Compound & Symmetry & Case & Method & Remark & Result \\
\hline
clean (10-10)-oriented GaN surface & - & surface N atom (bonded to 3 Ga, and to Al of the adsorbate; level with the adsorbate-free surface's top heavy atom; one of 2 alike) beside reacted AlCl3 (split into AlCl2 (on Ga and N) and Cl (on Ga)), surface concentration Γ = 1.01 nm⁻² & r2SCAN on r2SCAN+rVV10 geometries & other products may be lower & ground-state Bader charge of N -1.79 e; final-state partial charge on N from Bader analysis, including the charge of the core hole -1.44 e; range (max − min) of N 1s shifts over like atoms in the initial-state approximation 0.18 eV \\
wurtzite AlN & P63mc & Hf on Al's site next to interstitial N, charge -2 & r2SCAN & - & Bader partial charge q on one nitrogen atom lying 3.0 Å from the defect center -2.35 e; Bader partial charge q on one aluminum atom lying 3.0 Å from the defect center 2.42 e; Bader partial charge q on one aluminum atom lying 3.3 Å from the defect center 2.40 e; ⟨q_Bader⟩ over 2 N atoms at 3.4 Å from the defect centre -2.39 e; Bader partial charge q on one aluminum atom lying 3.5 Å from the defect center 2.39 e; Bader partial charge q on one aluminum atom lying 4.7 Å from the defect center 2.39 e \\
beta-Si3N4 (0001) (clean surface) & - & N atom (bonded to 2 C and Ta, and to Si of the surface; N-C 1.49 to 1.50 Å, N-Ta 2.38 Å, N-surface Si 1.85 Å) of intact adsorbed Ta(NMe2)5, surface concentration Γ = 0.67 nm⁻² & r2SCAN on r2SCAN+rVV10 geometries & the surface is metastable, as it has a lower form; at best metastable, as a reacted form is lower & ground-state Bader charge of N -1.47 e; final-state partial charge on N from Bader analysis, including the charge of the core hole -1.31 e; adsorbate's uptake of Bader electrons in response to core ionisation (overstates the charge transfer) 0.20 \\